First-principles data

We ran DFT-PBEsol on MgSc2GeN4 (I-42m) (-1% uniaxial strain along [100]) and found that its E(ε) − E(0) is 0.340 meV atom⁻¹ and its uniaxial stress σ (positive in tension) is -0.764 GPa.
We ran MACE-MPA-0 (machine-learned potential) on rhombohedral Co$_2$CrGaO$_6$ (R3) (+1.6% equibiaxial strain in (0001)) and found that its E(ε) − E(0) is 2.223 meV atom⁻¹ and its average in-plane normal stress (+ tensile, − compressive) is 3.245 GPa.
When hexagonal Sc$_5$Ge$_3$ (P6$_3$/mcm) (-3% equibiaxial strain in (0001)) is calculated with PET-OMAD-S (machine-learned potential), the E(ε) − E(0) is 26.11 meV atom⁻¹ and the average in-plane normal stress (+ tensile, − compressive) is -7.593 GPa.
We ran DFT (r2SCAN) on orthorhombic InGa$_3$Al$_2$N$_6$ (C222) ((001) biaxial strain, ε$_∥$ = -3%, ε$_⊥$ = 0) and found that its E(ε) − E(0) is 29.47 meV atom⁻¹ and its average in-plane normal stress (+ tensile, − compressive) is -14.36 GPa.
When trigonal NaAgBaFeV$_2$O$_8$ (P3m1) (-1% equibiaxial strain in (0001)) is calculated with PET-OMAD-S (machine-learned potential), the E(ε) − E(0) is 1.604 meV atom⁻¹ and the average in-plane normal stress (+ tensile, − compressive) is -2.043 GPa.
When cubic MgAu$_2$Ga (Fm-3m) (+1.6% equibiaxial strain in (001)) is calculated with PET-MAD-S 1.6 (machine-learned potential), the E(ε) − E(0) is -0.324 meV atom⁻¹ and the average in-plane normal stress (+ tensile, − compressive) is -0.150 GPa.
When orthorhombic InAlSe$_3$ (Cmc2$_1$) ((010) biaxial strain, ε$_∥$ = +3%, ε$_⊥$ = 0) is calculated with r2SCAN+D3(BJ), the E(ε) − E(0) is 17.26 meV atom⁻¹ and the average in-plane normal stress (+ tensile, − compressive) is 3.423 GPa.
We ran DFT (LDA) on rhombohedral Li$_7$NbO$_6$ (R3) (-1% equibiaxial strain in (11-20)) and found that its E(ε) − E(0) is 0.963 meV atom⁻¹ and its average in-plane normal stress (+ tensile, − compressive) is -1.801 GPa.
When LaPtAlO6 (P312) (-3% biaxial strain in the (10-10) plane, other dimensions held) is calculated with MACE-MPA-0 (machine-learned potential), the E(ε) − E(0) is 22.06 meV atom⁻¹ and the average in-plane normal stress (+ tensile, − compressive) is -9.399 GPa.
When Sr5CaO6 (C2/m) (-3% biaxial strain in the (010) plane) is calculated with MACE-MPA-0 (machine-learned potential), the E(ε) − E(0) is 18.81 meV atom⁻¹ and the average in-plane normal stress (+ tensile, − compressive) is -6.199 GPa.
We ran DFT-PBEsol on tetragonal CaTiO$_3$ (uniaxial strain ε = +2.4% along [100]) and found that its E(ε) − E(0) is 4.462 meV atom⁻¹ and its uniaxial stress σ (positive in tension) is 5.602 GPa.
When tetragonal K$_2$TeBrCl$_5$ (I4mm) (uniaxial strain ε = +2.4% along [100]) is calculated with PET-OMat-S (machine-learned potential), the E(ε) − E(0) is 0.669 meV atom⁻¹ and the uniaxial stress σ (positive in tension) is 0.262 GPa.
We ran PET-MAD-S 1.6+D3(BJ) (machine-learned potential) on WMoAs2Br2 (P3m1, trigonal) ((0001) biaxial strain, ε∥ = +2%, ε⊥ = 0) and found that its E(ε) − E(0) is 10.43 meV atom⁻¹ and its average in-plane normal stress (+ tensile, − compressive) is 3.856 GPa.
We ran MACE-MPA-0 (machine-learned potential) on hexagonal VGe$_2$ (P6$_2$22) (+2% equibiaxial strain in (0001)) and found that its E(ε) − E(0) is 9.743 meV atom⁻¹ and its average in-plane normal stress (+ tensile, − compressive) is 5.098 GPa.
When cubic VReFe$_4$ (F-43m) (+2% equibiaxial strain in (001)) is calculated with DFT-PBEsol, the E(ε) − E(0) is 12.58 meV atom⁻¹ and the average in-plane normal stress (+ tensile, − compressive) is 8.101 GPa.
We ran MACE-MPA-0 (machine-learned potential) on orthorhombic TaNb$_{11}$ (Immm) ((010) biaxial strain, ε$_∥$ = +1%, ε$_⊥$ = 0) and found that its E(ε) − E(0) is 3.998 meV atom⁻¹ and its average in-plane normal stress (+ tensile, − compressive) is 3.373 GPa.
When tetragonal La$_6$FeCoSn$_2$ (I4mm) (uniaxial ε_[100] = -3%, ε$_⊥$ = 0) is calculated with SevenNet-l3i5 (machine-learned potential) (remark: doubtful), the E(ε) − E(0) is 6.429 meV atom⁻¹ and the uniaxial stress σ (positive in tension) is -2.248 GPa.
We ran PET-OMAD-S (machine-learned potential) on hexagonal KSrCO$_3$F (P-6m2) (-3% equibiaxial strain in (0001)) and found that its E(ε) − E(0) is 11.72 meV atom⁻¹ and its average in-plane normal stress (+ tensile, − compressive) is -4.248 GPa.
When cubic MgHfNi$_4$ (F-43m) (-1.2% equibiaxial strain in (001)) is calculated with PET-MAD-S 1.6 (machine-learned potential), the E(ε) − E(0) is 3.031 meV atom⁻¹ and the average in-plane normal stress (+ tensile, − compressive) is -3.217 GPa.
We ran PET-MAD-S 1.6 (machine-learned potential) on monoclinic ZrMoSn$_2$S$_8$ (C2/m) (uniaxial strain ε = -2.4% along [100]) and found that its E(ε) − E(0) is 3.082 meV atom⁻¹ and its uniaxial stress σ (positive in tension) is -1.747 GPa.
We ran hybrid DFT (HSE06) on Ti2NbCo6Ni3 (R3m) (-0.5% biaxial strain in the (11-20) plane) and found that its E(ε) − E(0) is 0.810 meV atom⁻¹ and its average in-plane normal stress (+ tensile, − compressive) is -2.303 GPa.
When Co2Pt3Ni2 (I4mm) (+2.4% uniaxial strain along [110]) is calculated with EAM (force field) (remark: doubtful), the E(ε) − E(0) is 1.665 meV atom⁻¹ and the uniaxial stress σ (positive in tension) is 1.248 GPa.
We ran GFN1-xTB (tight binding) on PdCu8 (I4/mmm) (+2.4% uniaxial strain along [001], other dimensions held) and found that its E(ε) − E(0) is 2.418 meV atom⁻¹ and its uniaxial stress σ (positive in tension) is 2.259 GPa.
When wurtzite ZnPo ((0001) biaxial strain, ε$_∥$ = +3%, ε$_⊥$ = 0) is calculated with PET-MAD-S 1.6 (machine-learned potential), the E(ε) − E(0) is 16.94 meV atom⁻¹ and the average in-plane normal stress (+ tensile, − compressive) is 2.656 GPa.
We ran EAM (force field) on tetragonal WMo$_2$Ni$_2$ (I4mm) (uniaxial strain ε = -1.6% along [001]) (remark: doubtful: it relaxed to a cell whose proportions differ from the given one's by over 8%) and found that its E(ε) − E(0) is 2.034 meV atom⁻¹ and its uniaxial stress σ (positive in tension) is -2.901 GPa.
We ran EAM (force field) on monoclinic Co$_4$Ni$_3$Cu (P2/m) (uniaxial strain ε = -1% along [010]) and found that its E(ε) − E(0) is 0.716 meV atom⁻¹ and its uniaxial stress σ (positive in tension) is -2.112 GPa.
We ran PET-OMat-S (machine-learned potential) on tetragonal Pd$_2$Co$_3$Pt$_2$Ni (I-4m2) (+1.5% equibiaxial strain in (100)) and found that its E(ε) − E(0) is 4.119 meV atom⁻¹ and its average in-plane normal stress (+ tensile, − compressive) is 3.192 GPa.
We ran DFT (r2SCAN) on hexagonal CaAs (P-62m) (uniaxial strain ε = +1% along [0001]) and found that its E(ε) − E(0) is 0.772 meV atom⁻¹ and its uniaxial stress σ (positive in tension) is 0.960 GPa.
We ran DFT-PBEsol on orthorhombic Sc$_3$Mn$_2$IrSnGe$_2$ (Amm2) (uniaxial ε_[010] = +4.5%, ε$_⊥$ = 0) (remark: doubtful) and found that its E(ε) − E(0) is 14.22 meV atom⁻¹.
We ran DFT-PBEsol on SrRu2O6 (P-31m) (+1.5% biaxial strain in the (11-20) plane) and found that its E(ε) − E(0) is 2.052 meV atom⁻¹ and its average in-plane normal stress (+ tensile, − compressive) is 1.801 GPa.
We ran PET-OMat-S (machine-learned potential) on orthorhombic Mn$_2$Al$_3$Ga$_3$ (C222) (+1.2% equibiaxial strain in (001)) and found that its E(ε) − E(0) is 2.709 meV atom⁻¹ and its average in-plane normal stress (+ tensile, − compressive) is 2.386 GPa.
We ran PET-OMat-S (machine-learned potential) on trigonal PdNi$_2$ (P-3m1) ((0001) biaxial strain, ε$_∥$ = +1.5%, ε$_⊥$ = 0) and found that its E(ε) − E(0) is 7.285 meV atom⁻¹ and its average in-plane normal stress (+ tensile, − compressive) is 5.949 GPa.